DFT results

When an O atom (neighbours Ga at 1.76 Å (which has 4 O), Ga at 1.83 Å (5 O)) in Ga$_2$O$_3$ in the amorphous state (pristine, quenched model 5, 1 eV broadening, energies calibrated against the measured ZnO peak) is calculated with LAK with a full core hole on r2SCAN geometries (remark: such values missed their lab check; a learned potential made the glass), the location of the 5th of 5 maxima in the O K-edge absorption cross-section is 545.6 eV.
When the F-43m SiGe host with beryllium incorporated at 3.12% of the silicon lattice positions (7.3×10²⁰ cm⁻³) (chemically ordered alloy, periodic neutral impurities, r2SCAN lattice of the undoped host, spin-orbit coupling neglected) is calculated with LAK on r2SCAN geometries (remark: not checked against measurements), the impurity scattering potential for holes (rms matrix element times cell volume) at q = 0.57 Å⁻¹ and 0.34 eV from the valence band edge is 97 eV Å³.